r²SCAN predicts that Ru4FeTi5 (P4/mmm, #123) has a states at the Fermi level of 0.26 per eV per atom.

r²SCAN+rVV10 gives C6H9ClCuN2O4 (P-1, #2) a gap slope with pressure of -46.8 meV/GPa, a theoretical gap slope with log volume of 0.89 eV, a theoretical least direct gap slope with log volume of 0.54 eV, a log moment slope with log volume of 0.05 and a hydrostatic bulk modulus of 19.0 GPa.

r²SCAN+rVV10 predicts that BiGaCa2P (P21/m, #11) has a mean interband ε2 from 800 to 2500 nm of 5.1.

r²SCAN gives Y3Mg3Zn2Al (P-62m) a unscreened plasma energy of free electrons of 3.05 eV, a least unscreened plasma energy over polarisations of 2.74 eV, a lowest plasmon of 12.39 eV, a plasmonic quality −ε1/ε2 at 633 nm of 0.32, a sunlight absorbed by an opaque piece of 38 % and a daylight through a 10 nm film of 24 %.

r²SCAN predicts that HgNa2RbF8 (P-1, #2) has a volume of 16.5 Å³/atom.

r²SCAN gives NbPdB (Cmcm) a quadrupole coupling size (Pd) of 29.8 MHz, a highest NQR line (Pd) of 8.24 MHz, a field gradient Vzz (B) of -0.13 ×10²¹ V/m², a field gradient's asymmetry (B) of 0.91, a quadrupole coupling size (B) of 0.130 MHz and a highest NQR line (B) of 0.074 MHz.

r²SCAN predicts that SnZnAg5 (P4/mmm, #123) has a mean Bader basin volume (Ag) of 19.2 Å³, a mean Bader basin volume (Zn) of 13.4 Å³ and a mean Bader basin volume (Sn) of 20.8 Å³.

r²SCAN gives Pd2PbO4 (I41/a, #88) a colour CIELAB (L*) of 72, a colour CIELAB (a*) of -7, a colour CIELAB (b*) of 17 and a colour CIELAB (C*) of 18.

r²SCAN predicts that Zn2Ca3Si2 (C2/m, #12) has an interband ε2 (3 eV) of 10 and an interband ε2 (5 eV) of 6.0.

r²SCAN gives ScPdSi (P-62m) a formation energy of -1.00 eV/atom.

r²SCAN predicts that AlW3V4 (Pmmm, #47) has a resistivity times mean free path along worst axis of 23.7 ×10⁻¹⁶ Ω m².

r²SCAN+rVV10 predicts that Hg3Ba2Sb2 (C2/m, #12) has a theoretical band gap with spin-orbit coupling of 0.00 eV.

r²SCAN+rVV10 predicts that Cs3Dy2YTe6 (C2/m) has a formation energy of -1.67 eV/atom.

r²SCAN+rVV10 predicts that C14H16MnN2O6 (P21/c, #14) has an electron mass (along b) of 3.5 m_e, an electron mass (at 10° from a) of 3.8 m_e and an electron mass (at 10° from the normal to the ab plane) of 6.3 m_e.

r²SCAN predicts that AlMg6Y (Amm2, #38) has a reflectance (450 nm) of 68 %, a reflectance (550 nm) of 73 %, a reflectance (633 nm) of 76 % and a reflectance (650 nm) of 76 %.

r²SCAN gives Sn4AgSr (P21/m, #11) a colour CIELAB (L*) of 88, a colour CIELAB (a*) of 0.00, a colour CIELAB (b*) of 3 and a colour CIELAB (C*) of 3.